InGaZnO4 [P2/m], Li on Zn's site next to a vacancy of In, with its cations ordered, on the In site with 6 O neighbours at a mean 2.19 Å, net spin 2 μB at charge 0 and 1 μB at charge -1 / DD-r²SCAN (remark: the same atoms are lower as another defect; from an extrapolated curve; such barriers missed their lab check, and real ones can be far lower) / classical activation energy for electron capture at charge 0, from the CC diagram 0.22 eV / hole capture barrier E<sub>b</sub> (classical, CCD, initial charge state q = -1) 0.08 eV
α-cristobalite SiO2(101) with 4.9 F per nm², ligand transfer F* + AlCl(CH3)2 → Cl* + AlF(CH3)2, which hands Cl to a top Si atom (originally bonded to 3 O and 1 F), 1.63 nm² cell / r²SCAN+rVV10 (remark: the saddle covers only part of the step) / TS Bader partial charge on the reacting Si atom 3.32 e / TS Bader partial charge on the reacting F atom -0.92 e / TS Bader partial charge on the reacting Al atom 2.42 e / TS Bader partial charge on the reacting Cl atom -0.78 e
the Σ67 (972)[-111] symmetric tilt grain boundary in fcc Cu / LAK + Landauer transport (remark: the same calculation in r2SCAN missed its lab check) / specific resistance 0.134 fΩ m² / R̄ 13.4 % / G/A (Landauer) 1.003 ×10¹⁵ S/m²
breaking of the Si–Cl bond in SiH<sub>3</sub>-Cl by aqueous OH⁻, adduct-free direct pathway, 1 M etchant, 3 added explicit waters / DLPNO-CCSD(T)/CBS//B3LYP-D4 plus ωB97M-V/SMD solvation (remark: this method missed its lab check; rough, as its top isn't a saddle) / free energy of activation ΔG<sub>act</sub> (25 °C, max. rise from reactants or any prior minimum) 33.9 kJ mol⁻¹ / log10 k (Eyring, per bond, k in s⁻¹, 25 °C, 1 M etchant) 6.9
single gas-phase pair of neutral K and Ta atoms, lowest state found, referenced to the free atoms / scalar-relativistic MP2 (remark: not checked against measurements; lacks spin-orbit coupling, which matters here; less sure, as one determinant describes the pair poorly) / interaction energy at a separation of 2 Å 3.058 eV / interaction energy at a separation of 2.2 Å 1.583 eV
bare (-111) surface of monoclinic HfO<sub>2</sub>, reacted SiMe3(NHSiMe3) (split into C3H9Si (on O) and C3H10NSi (on Hf)), at a coverage of 0.76/nm² / r²SCAN on r²SCAN+rVV10 geometries (remark: other products may be lower) / adsorbate-induced vacuum level shift relative to the adsorbate-free surface -0.57 eV
AlN(10-10), with one NH2 on each top Al and one H on each top N, band of the N-H stretch of weakly hydrogen-bonded NH bonded to three Al (2 modes per cell) at the reacting site before the step N-H* + HfCl4 → N-HfCl3* + HCl, 0.9 nm² cell / HSE06-D3(BJ) / average length of the bonds undergoing the stretching vibration 1.026 Å
Cu2Al3 [P-3m1], Cu vacancy / r²SCAN (remark: not checked against measurements; a lower path may exist) / saddle-point volume minus initial-state volume for a basal-plane jump 5.4 Å3 / Vineyard attempt frequency in the basal plane 95 THz / magnitude of the imaginary frequency at the saddle point for basal-plane migration 3.0 THz
SiH<sub>2</sub>CH<sub>2</sub>CHCH<sub>2</sub>* → CH<sub>2</sub>CHCH<sub>2</sub>* + SiH<sub>2</sub>* on Ni-terminated δ-Ni<sub>2</sub>Si(100) (lattice parameters b < a < c) / rev-vdW-DF2 (remark: not checked against measurements) / reaction energy E<sub>rxn</sub>, non-interacting separate adsorbates 0.44 eV
bulk hcp Ru, unstrained / r²SCAN+rVV10 (remark: not checked against measurements) / lattice constant a 2.699 Å / lattice constant c 4.255 Å
otherwise H-covered Si(110), reaction PH3(g) → PH2* + H* (dissociative adsorption) at two bonded surface atoms (bare Si and bare Si), 1.25 nm² cell / HSE06-D3(BJ)//r²SCAN+rVV10 with a ωB97M-V cluster correction (remark: not checked against measurements) / pre-reaction adsorption energy, negative when bound -1.09 eV / product energy referenced to the separated reactants -2.46 eV
wurtzite Zn0.67Mg0.33O with Na on 4.17% of the cation sites and compensating vacancies on 2.08% of the O sites, stress-free, one quasi-random Zn30Mg16Na2O47 cell / LDA (remark: not checked against measurements) / unit-cell edge length a 3.226 Å / unit-cell parameter c 5.120 Å